DFT results

compound; theory; result
BaCu4S3(011)/LaOF(100) junction; r2SCAN+rVV10 with HSE06 band edges; "barrier height for holes going from BaCu4S3 to LaOF 3.10 eV; barrier height for electrons going from LaOF to BaCu4S3 -2.42 eV"
MgGeN2(010)/ZnO(11-20) junction; r2SCAN+rVV10 with HSE06 band edges; "barrier height for holes going from MgGeN2 to ZnO 0.206 eV; barrier height for electrons going from ZnO to MgGeN2 1.85 eV"